Formula & Symmetry & Method & Result \\
\hline
In₃ScY₂ & No. 123 & GGA-PBE & bulk modulus 60 GPa \\
O₇P₂Re & No. 205 & r²SCAN & density 4.32 g/cm³; energy above competing phases 42 meV/atom; cohesive energy 5.45 eV/atom \\
BiGaO₃ & No. 8 & r²SCAN & magnetic moment 0.00 μB per atom \\
B₂NP & No. 122 & r²SCAN & volume 8.6 Å³ per atom \\
GaK₂NaP₂ & No. 72 & r²SCAN+rVV10 & energy given off on taking up O2 8.43 eV per molecule; mass that the first step takes up as O2 18.3 % \\
GaMnY & No. 194 & r²SCAN & volume 20.9 Å³ per atom \\
GaLaPt & No. 109 & r²SCAN & formation energy -1.09 eV per atom \\
Ba2ScWO6 & I4/mmm & r²SCAN+U & shear modulus 84.4 GPa; Young's modulus 216 GPa \\